formula; symmetry; case; method; remark; result
hexagonal gallium nitride; -; interstitial N (Nᵢ), Cs geometry, charge q = 0; r2SCAN; -; "N-N bond distance at the defect site 1.351 Å; net integrated spin magnetization 1 Bohr magnetons"
HfZrO4; P-1; Y on Hf's site, an ordered alloy, in the growth that favours it most, with chemical potentials relative to the elements of -8.3 eV for Y and -9.21 eV for Hf; r2SCAN with HSE06 band edges + a polaron self-interaction correction; not checked against measurements; formation energy in the 0 charge state with the Fermi level at the valence band maximum 2.02 eV
elementary step Si₂H₆_ad → 2 SiH₃_ad on Mo(110) with an O precoverage of 8.0 × 10¹⁴ atoms/cm²; -; surface cell area 1.12 nm²; r2SCAN+rVV10//rev-vdW-DF2; "the same calculation in rev-vdW-DF2 missed its lab check on clean surfaces' barriers; the layer rearranges into a higher form than its reference, and a lower one may exist; an adsorbate has partly split; an adsorbed state may be short-lived; it may split as it lands"; forward barrier Ea,fwd, referenced to the adsorbed reactant 0.65 eV
gas-phase reaction Hf(CH3O)3Cp + HOSiH2OSiH2OH → Hf(OSiH2OSiH2OH)(CH3O)2Cp + CH3OH; -; "second reactant: a molecular model of a pair of neighbouring silanols; surface modeled: silica"; transition-state theory with Eckart tunneling on ωB97M-V//ωB97X-D3(BJ); "not checked against measurements; a proton relay through the neighboring OH wasn't searched, and can be far lower; overstated, as the saddle lies below the reactants"; "log10 of the per-collision reaction probability at 100 °C in the high-pressure limit -1.2; log10 of the per-collision reaction probability at 200 °C in the high-pressure limit -2.8; log10 of the per-collision reaction probability at 300 °C in the high-pressure limit -3.8; log10 of the per-collision reaction probability at 400 °C in the high-pressure limit -4.5"
gas-phase reaction SiCl(CH3)3 + Si(NH2)4 → Si(CH3)3(NHSi(NH2)3) + HCl; -; "second reactant: a molecular model of an amino group; surface modeled: silicon nitride"; transition-state theory with Eckart tunneling on ωB97M-V//ωB97X-D3(BJ); not checked against measurements; "log10 of the per-collision reaction probability at 100 °C in the high-pressure limit -16.2; log10 of the per-collision reaction probability at 200 °C in the high-pressure limit -14.1; log10 of the per-collision reaction probability at 300 °C in the high-pressure limit -12.7; log10 of the per-collision reaction probability at 400 °C in the high-pressure limit -11.7"
amorphous Al₂O₃ with 7.2 OH/nm²; -; "reaction O-H* + MoO2Cl2 → O-MoO2Cl* + HCl at a full inhibitor layer of bis(dimethylamino)dimethylsilane (bound by SiMe2(NMe2)2 + H* → SiC4H12N* + C2H7N; 1.8 per nm²), at a gas pressure of 10 Pa, in a 1.11 nm² simulation cell"; transition-state theory on rev-vdW-DF2//r2SCAN+rVV10; "not checked against measurements; one patch of a glass that a learned potential made; the slab has a lower form; with estimated vibrations"; "log10(net TOF / s⁻¹) at 250 °C, without competing reactions 0.9; log10(net TOF / s⁻¹) at 400 °C, without competing reactions 0.6; log10(net TOF / s⁻¹) at 550 °C, without competing reactions 0.4"
wurtzite-phase AlN (0001) layer between two grounded N-terminated VN (111) contacts; -; 8 cation layers thick, VN (NaCl structure) strained to the film's in-plane lattice, single-domain state, abrupt interfaces, layer 1 on the negative bound-charge side; r2SCAN+rVV10; "not checked against measurements; the electrode is strained by up to 5.6%; an electrode reconstructed"; "out-of-plane polar cation–anion displacement in cation layer 7 0.60 Å; out-of-plane polar cation–anion displacement in cation layer 8 0.63 Å"
Ti adatom on fcc Cu(110), one per surface cell; -; slab cell with in-plane area A = 108 Å^2; r2SCAN; "not checked against measurements; a lower electronic state was found but not used"; "k∥-conserving fraction of electron reflection 0.53; fraction of electron reflection that is interband 0.00"
low-density a-InGaZnO₄ (ρ = 5.24 g/cm³); -; "Ga atom (neighbours O at 1.82, 1.84, 1.87 and 1.88 Å; nearest metal Ga at 3.08 Å; 4.75 Å from the defect) at an O vacancy (charge +1; the missing O was bonded to 1 Ga and 2 Zn; nearest metals Ga at 1.9 Å, Zn at 2.3 Å, Zn at 2.3 Å, Zn at 3.1 Å and In at 3.7 Å)"; r2SCAN; "a learned potential made the glass; this form is never the stable one in HSE06"; "local s spin magnetization inside the PAW sphere 0.006 electrons; on-site p spin magnetisation within the PAW radius 0.006 electrons; local d spin magnetization in the PAW sphere 0.001 electrons"
amorphous Si3N4 with 4.3 NH2 and 4.3 NH per nm²; -; "dimethylbis(methylcyclopentadienyl)hafnium adsorbed on a full inhibitor layer of acetic acid (bound by AcOH + NH2* → C2H3O2* + NH3; 4.3 per nm²), 1.16 nm² cell"; HSE06-D3(BJ)//r2SCAN+rVV10; "not checked against measurements; one patch of a glass that a learned potential made; the slab has a lower form"; adsorption energy for molecular (undissociated) adsorption, negative if favorable -0.99 eV
clean CoSi₂(111) with the surface stacking sequence Si/Co/Si; -; N atom (bonded to N, and to Co of the surface) of intact adsorbed N2, adsorbate coverage of 0.91 per nm²; r2SCAN+rVV10; -; "bond distance R(N–N) 1.11 Å; adsorbate–surface N–Co bond length 1.81 Å; Δz above the uppermost heavy atom of the adsorbate-free surface 1.6 Å"
gas-phase dissociative electron attachment e⁻ + CNMe → NMe + C⁻; -; parent molecule: methyl isocyanide; PBE0-D3(BJ)//ωB97X-D3(BJ); not checked against measurements; thermochemical threshold Eth(0 K) 7.23 eV
the reaction TaCl* → Ta* + Cl* on Si-terminated TaSi2(10-12); -; -; harmonic transition-state theory on optB88-vdW//rev-vdW-DF2; the same calculation in rev-vdW-DF2 missed its lab check on barriers; "base-10 logarithm of the forward reaction rate constant in s⁻¹ at 200 °C -5.0; base-10 logarithm of the forward reaction rate constant in s⁻¹ at 300 °C -2.0; base-10 logarithm of the forward reaction rate constant in s⁻¹ at 400 °C 0.1; log10 of the reverse rate coefficient in s⁻¹ per surface site at 300 °C, for unit coverages of the reacting species 10.0"
cobalt aluminide; No. 221; B bound to the Co vacancy; PBEsol on rescaled r2SCAN geometries; "not checked against measurements; run without spin, though r2SCAN would give the crystal moments"; "log10 of the vacancy concentration per host atom required to trap 50% of the B at 100 °C -19.6; log10 of the vacancy concentration per host atom required to trap 50% of the B at 400 °C -11.3; log10 of the vacancy concentration per host atom required to trap 50% of the B at 800 °C -7.5"
La₂CuGe₆; No. 38; at the r2SCAN equilibrium geometry, lattice constants ordered b < a < c; LAK; -; mean Fermi velocity vF 7.09 ×10⁵ m/s
V_O + 2 N (replacing 2 O beside the vacancy) near the a-InGaZnO₄/a-SiO₂ interface (model no. 2); -; 1.2 angstroms inside the InGaZnO₄ (amorphous) from interface 1; r2SCAN; "one site in one model; shallow levels aren't counted; includes a wider rearrangement of the stack"; "energetically favored charge state with the Fermi level at the top of the valence band of amorphous InGaZnO₄ 1 e; stable charge q with the Fermi energy at the amorphous InGaZnO₄ conduction-band edge 0.00 e"